Relaxed structures from a DFT study of SiH3Cl adsorbed on Si-terminated Mo3Si(110) precovered with 17.7 Mo per nm²

They can include metastable forms and reference structures, such as a clean host or a free molecule. Learned potentials proposed many of the starting structures, and made any amorphous part.

A slab (ClH3Mo72Si25), relaxed in rev-vdW-DF2 with the first 32 atoms held:
101
Lattice="11.9807 0 0 -3.9936 11.2955 0 0 0 27.5" pbc="T T F"
Si 5.99 0 6
Si 9.984 1.412 6
Si 1.997 2.824 6
Si 5.99 4.236 6
Si -1.997 5.648 6
Si 1.997 7.06 6
Si 5.99 8.472 6
Si -1.997 9.884 6
Mo 0.499 0.706 6.865
Mo 3.494 0.706 6.865
Mo -0.499 3.53 6.865
Mo 8.486 3.53 6.865
Mo 4.493 6.354 6.865
Mo 7.488 6.354 6.865
Mo 0.499 9.178 6.865
Mo 3.494 9.178 6.865
Mo 7.987 0.706 7.729
Mo 5.99 2.118 7.729
Mo 3.994 3.53 7.729
Mo 1.997 4.942 7.729
Mo 0 6.354 7.729
Mo -1.997 7.766 7.729
Mo 7.987 9.178 7.729
Mo 5.99 10.589 7.729
Mo 1.498 2.118 8.594
Mo 10.483 2.118 8.594
Mo 6.489 4.942 8.594
Mo 9.485 4.942 8.594
Mo 2.496 7.766 8.594
Mo 5.491 7.766 8.594
Mo -1.498 10.589 8.594
Mo 1.498 10.589 8.594
Si 0.008 0.008 9.427
Si 3.987 1.401 9.429
Si 7.998 2.838 9.434
Si -0.01 4.226 9.43
Si 4.004 5.661 9.439
Si 7.981 7.046 9.437
Si 0.005 8.483 9.429
Si 3.985 9.874 9.431
Mo 6.512 0.733 10.327
Mo 9.467 0.678 10.329
Mo 5.478 3.502 10.32
Mo 2.516 3.565 10.326
Mo 1.476 6.332 10.319
Mo -1.48 6.381 10.335
Mo -2.518 9.146 10.331
Mo 6.503 9.196 10.319
Mo 1.998 0.71 11.172
Mo 0 2.117 11.175
Mo 9.987 3.527 11.191
Mo 7.991 4.95 11.2
Mo 5.998 6.356 11.201
Mo 3.994 7.776 11.197
Mo 2.002 9.181 11.181
Mo -0.005 10.587 11.178
Mo 4.464 2.085 12.041
Mo 7.515 2.156 12.043
Mo 0.48 4.91 12.041
Mo 3.534 4.995 12.046
Mo -0.47 7.807 12.041
Mo 7.497 10.597 12.028
Mo 8.46 7.727 12.072
Mo 4.466 10.558 12.05
Si 9.989 1.434 12.898
Si 2.005 2.832 12.861
Si 5.996 4.249 12.857
Si 9.971 5.639 12.899
Si 2.009 7.079 12.866
Si 5.983 8.463 12.886
Si -1.98 9.902 12.881
Si 1.985 11.28 12.873
Mo 0.538 0.743 13.767
Mo 3.442 0.675 13.88
Mo -0.492 3.48 13.875
Mo 8.482 3.583 13.915
Mo 4.532 6.422 13.932
Mo 0.547 9.213 13.896
Mo 3.454 9.187 13.924
Mo 7.48 6.322 13.952
Mo 7.988 0.743 14.489
Mo 5.97 2.073 14.462
Mo 3.987 3.541 14.465
Mo 2.03 4.95 14.472
Mo 0.001 6.33 14.471
Mo -1.922 7.795 14.485
Mo 5.999 10.613 14.516
Mo 8.03 9.201 14.55
Mo 1.532 2.188 15.355
Mo 6.323 4.728 15.352
Mo 9.765 4.879 15.436
Mo 2.419 7.599 15.371
Mo 5.526 8.023 15.395
Mo 1.438 10.805 15.445
Mo 10.376 2.052 15.451
H 7.448 7.598 15.533
Mo -1.553 10.448 15.48
Si -0.009 0.034 16.278
H 10.004 3.481 16.712
Cl -0.005 10.586 17.416
H 7.739 10.973 17.727

A slab (ClH3Mo72Si25), relaxed in rev-vdW-DF2 with the first 32 atoms held:
101
Lattice="11.9807 0 0 -3.9936 11.2955 0 0 0 27.5" pbc="T T F"
Si 5.99 0 6
Si 9.984 1.412 6
Si 1.997 2.824 6
Si 5.99 4.236 6
Si -1.997 5.648 6
Si 1.997 7.06 6
Si 5.99 8.472 6
Si -1.997 9.884 6
Mo 0.499 0.706 6.865
Mo 3.494 0.706 6.865
Mo -0.499 3.53 6.865
Mo 8.486 3.53 6.865
Mo 4.493 6.354 6.865
Mo 7.488 6.354 6.865
Mo 0.499 9.178 6.865
Mo 3.494 9.178 6.865
Mo 7.987 0.706 7.729
Mo 5.99 2.118 7.729
Mo 3.994 3.53 7.729
Mo 1.997 4.942 7.729
Mo 0 6.354 7.729
Mo -1.997 7.766 7.729
Mo 7.987 9.178 7.729
Mo 5.99 10.589 7.729
Mo 1.498 2.118 8.594
Mo 10.483 2.118 8.594
Mo 6.489 4.942 8.594
Mo 9.485 4.942 8.594
Mo 2.496 7.766 8.594
Mo 5.491 7.766 8.594
Mo -1.498 10.589 8.594
Mo 1.498 10.589 8.594
Si 0.006 0.004 9.432
Si 3.983 1.397 9.426
Si 8.002 2.84 9.43
Si -0.013 4.227 9.43
Si 3.999 5.664 9.438
Si 7.981 7.049 9.434
Si 0.002 8.479 9.427
Si 3.988 9.867 9.428
Mo 6.514 0.733 10.314
Mo 9.467 0.675 10.325
Mo 5.474 3.504 10.308
Mo 2.508 3.563 10.328
Mo 1.471 6.331 10.325
Mo -1.479 6.38 10.337
Mo -2.515 9.143 10.331
Mo 6.513 9.2 10.331
Mo 1.993 0.703 11.173
Mo 0.001 2.109 11.169
Mo 9.988 3.528 11.194
Mo 7.993 4.948 11.193
Mo 5.996 6.356 11.192
Mo 3.99 7.771 11.197
Mo 1.987 9.173 11.176
Mo -0.007 10.577 11.181
Mo 4.47 2.084 12.021
Mo 7.515 2.151 12.029
Mo 0.473 4.901 12.047
Mo 3.52 4.988 12.044
Mo 4.453 10.552 12.034
Mo 8.465 7.722 12.065
Mo -0.475 7.808 12.053
Mo 7.51 10.625 12.07
Si 5.997 4.253 12.841
Si 10.006 1.427 12.884
Si 1.977 2.811 12.857
Si 9.977 5.636 12.905
Si 1.997 7.075 12.872
Si 5.982 8.445 12.872
Si -2.021 9.898 12.886
Si 1.99 11.274 12.852
Mo 3.461 0.641 13.84
Mo 0.552 0.796 13.892
Mo -0.486 3.464 13.904
Mo 8.489 3.588 13.894
Mo 7.479 6.322 13.939
Mo 4.528 6.406 13.919
Mo 0.506 9.207 13.93
Mo 3.436 9.171 13.906
Mo 5.982 2.088 14.434
Mo 3.982 3.506 14.445
Mo 8.007 0.769 14.469
Mo 2.018 4.945 14.479
Mo -0.001 6.321 14.482
Mo -1.931 7.778 14.501
Mo 5.941 10.569 14.481
Mo 8.025 9.167 14.556
Mo 6.35 4.712 15.335
Mo 10.247 2.057 15.444
Mo 1.895 2.211 15.448
Mo 9.733 4.884 15.445
Mo 2.418 7.6 15.38
Mo 5.494 8.005 15.39
Mo 1.567 10.781 15.372
H 7.415 7.582 15.537
Mo -1.598 10.515 15.462
Si 7.743 11.196 16.165
H 9.914 3.474 16.724
Cl 2.73 0.84 17.363
H 11.865 0.027 17.656

A slab (ClH3Mo72Si25), relaxed in rev-vdW-DF2 with the first 32 atoms held:
101
Lattice="11.9807 0 0 -3.9936 11.2955 0 0 0 27.5" pbc="T T F"
Si 5.99 0 6
Si 9.984 1.412 6
Si 1.997 2.824 6
Si 5.99 4.236 6
Si -1.997 5.648 6
Si 1.997 7.06 6
Si 5.99 8.472 6
Si -1.997 9.884 6
Mo 0.499 0.706 6.865
Mo 3.494 0.706 6.865
Mo -0.499 3.53 6.865
Mo 8.486 3.53 6.865
Mo 4.493 6.354 6.865
Mo 7.488 6.354 6.865
Mo 0.499 9.178 6.865
Mo 3.494 9.178 6.865
Mo 7.987 0.706 7.729
Mo 5.99 2.118 7.729
Mo 3.994 3.53 7.729
Mo 1.997 4.942 7.729
Mo 0 6.354 7.729
Mo -1.997 7.766 7.729
Mo 7.987 9.178 7.729
Mo 5.99 10.589 7.729
Mo 1.498 2.118 8.594
Mo 10.483 2.118 8.594
Mo 6.489 4.942 8.594
Mo 9.485 4.942 8.594
Mo 2.496 7.766 8.594
Mo 5.491 7.766 8.594
Mo -1.498 10.589 8.594
Mo 1.498 10.589 8.594
Si 0.006 0.016 9.431
Si 3.982 1.402 9.43
Si 7.996 2.84 9.432
Si -0.007 4.223 9.432
Si 4.002 5.655 9.431
Si 7.979 7.043 9.431
Si 0.01 8.479 9.436
Si 3.985 9.869 9.43
Mo 6.507 0.732 10.316
Mo 9.456 0.674 10.319
Mo 5.47 3.497 10.325
Mo 2.517 3.562 10.327
Mo 1.48 6.32 10.322
Mo -1.475 6.379 10.333
Mo -2.514 9.151 10.315
Mo 6.514 9.207 10.322
Mo 1.996 0.71 11.183
Mo -0.001 2.12 11.19
Mo 9.986 3.534 11.187
Mo 7.99 4.94 11.195
Mo 5.987 6.347 11.184
Mo 3.993 7.759 11.176
Mo 1.996 9.171 11.189
Mo 0 10.587 11.182
Mo 7.513 2.143 12.046
Mo 8.468 7.735 12.039
Mo 7.519 10.639 12.05
Mo 4.459 2.067 12.054
Mo 0.471 4.902 12.059
Mo 3.528 4.99 12.067
Mo -0.468 7.809 12.062
Mo 4.459 10.537 12.051
Si -1.981 9.909 12.848
Si 9.986 1.426 12.855
Si 1.99 2.818 12.867
Si 5.989 4.232 12.854
Si 9.969 5.627 12.893
Si 2.013 7.062 12.861
Si 5.964 8.444 12.852
Si 1.988 11.265 12.852
Mo 3.455 0.665 13.919
Mo 0.514 0.773 13.92
Mo -0.551 3.511 13.92
Mo 8.511 3.556 13.891
Mo 7.454 6.337 13.879
Mo 3.483 9.101 13.929
Mo 0.539 9.225 13.925
Mo 4.529 6.394 13.952
Mo 8.004 9.2 14.443
Mo 7.989 0.678 14.459
Mo 5.975 2.092 14.46
Mo 4.014 3.539 14.479
Mo 1.994 4.928 14.482
Mo 0.008 6.364 14.48
Mo -1.978 7.774 14.477
Mo 5.987 10.575 14.453
Mo 10.37 1.935 15.355
Mo 1.589 2.323 15.372
Mo 6.457 4.774 15.4
Mo 2.354 7.563 15.369
Mo 5.782 7.959 15.417
Mo -1.635 10.403 15.357
Mo 1.654 10.775 15.361
Mo 9.525 5.228 15.455
H 8.152 3.766 15.816
H 9.111 6.357 16.999
Si 7.588 5.884 17.293
Cl 6.672 7.908 17.776
H 7.756 5.505 18.736

A slab (ClH3Mo72Si25), relaxed in rev-vdW-DF2 with the first 32 atoms held:
101
Lattice="11.9807 0 0 -3.9936 11.2955 0 0 0 27.5" pbc="T T F"
Si 5.99 0 6
Si 9.984 1.412 6
Si 1.997 2.824 6
Si 5.99 4.236 6
Si -1.997 5.648 6
Si 1.997 7.06 6
Si 5.99 8.472 6
Si -1.997 9.884 6
Mo 0.499 0.706 6.865
Mo 3.494 0.706 6.865
Mo -0.499 3.53 6.865
Mo 8.486 3.53 6.865
Mo 4.493 6.354 6.865
Mo 7.488 6.354 6.865
Mo 0.499 9.178 6.865
Mo 3.494 9.178 6.865
Mo 7.987 0.706 7.729
Mo 5.99 2.118 7.729
Mo 3.994 3.53 7.729
Mo 1.997 4.942 7.729
Mo 0 6.354 7.729
Mo -1.997 7.766 7.729
Mo 7.987 9.178 7.729
Mo 5.99 10.589 7.729
Mo 1.498 2.118 8.594
Mo 10.483 2.118 8.594
Mo 6.489 4.942 8.594
Mo 9.485 4.942 8.594
Mo 2.496 7.766 8.594
Mo 5.491 7.766 8.594
Mo -1.498 10.589 8.594
Mo 1.498 10.589 8.594
Si 0.008 0.014 9.433
Si 3.984 1.399 9.432
Si 7.998 2.836 9.433
Si -0.009 4.223 9.433
Si 4.003 5.661 9.431
Si 7.978 7.046 9.432
Si 0.01 8.485 9.431
Si 3.985 9.871 9.433
Mo 6.511 0.736 10.322
Mo 9.461 0.672 10.326
Mo 5.471 3.499 10.321
Mo 2.519 3.56 10.321
Mo 1.476 6.324 10.322
Mo -1.476 6.386 10.321
Mo -2.518 9.148 10.321
Mo 6.511 9.208 10.322
Mo 1.997 0.706 11.186
Mo 0 2.119 11.188
Mo 9.985 3.53 11.188
Mo 7.987 4.942 11.186
Mo 5.991 6.354 11.188
Mo 3.997 7.768 11.183
Mo 1.998 9.181 11.183
Mo 0 10.59 11.188
Mo 4.464 2.076 12.053
Mo 7.52 2.159 12.055
Mo 0.469 4.899 12.055
Mo 3.529 4.985 12.051
Mo 8.457 7.724 12.053
Mo -0.469 7.813 12.051
Mo 4.455 10.536 12.066
Mo 7.516 10.633 12.055
Si 2.008 7.076 12.841
Si 9.99 1.42 12.858
Si 1.99 2.815 12.858
Si 6 4.249 12.859
Si 9.978 5.638 12.858
Si 5.978 8.463 12.858
Si -1.987 9.897 12.859
Si 1.993 11.28 12.858
Mo 3.461 0.668 13.911
Mo 0.526 0.753 13.91
Mo -0.528 3.489 13.918
Mo 8.522 3.571 13.91
Mo 7.463 6.309 13.911
Mo 4.526 6.403 13.915
Mo 3.452 9.117 13.949
Mo 0.535 9.226 13.915
Mo 7.987 0.697 14.477
Mo 5.99 2.12 14.473
Mo 3.997 3.533 14.475
Mo 2.006 4.947 14.471
Mo 0.002 6.364 14.471
Mo -1.995 7.77 14.475
Mo 7.989 9.179 14.473
Mo 5.983 10.586 14.477
Mo 10.359 1.943 15.36
Mo 1.625 2.289 15.362
Mo 6.38 4.763 15.363
Mo 9.604 5.119 15.362
Mo 2.334 7.535 15.397
Mo 5.673 7.92 15.363
Mo -1.629 10.426 15.363
Mo 1.582 10.812 15.363
Cl 2.521 7.812 17.912
H 1.986 4.927 18.025
H -0.038 6.377 18.02
Si 1.326 6.146 18.549
H 1.399 6.251 20.034
